Simulation summary

Formula & Space group & Theory & Energy of formation [eV per atom] & observed \\
\hline
MoMgO$_4$ & F$\bar{4}$3m & r2SCAN & -2.42 & MoMgO4 (monoclinic, C2/m): formation enthalpy -1400.4 kJ/mol (298 K) \\
SnCuO$_3$ & P2$_1$ & r2SCAN+rVV10 & -1.46 & - \\